DFT results

compound & case & method & remark & valence band maximum relative to the vacuum above [eV] & conduction band minimum relative to the vacuum above [eV] \\
\hline
AbA BcB-stacked Janus bilayer MoSSe (S-Mo-Se/Se-Mo-S) & biaxially strained by +2%, stacking written from the bottom layer up, anion sites capitalized & rev-vdW-DF2 & not checked against measurements & -5.959 & -4.933 \\
MoS$_{2}$ (6 layers) in stacking configuration AbA→BcB→CaC→AbA→CaC→BcB & bottom-up stacking notation, uppercase anions & rev-vdW-DF2 & not checked against measurements & -5.433 & -4.543 \\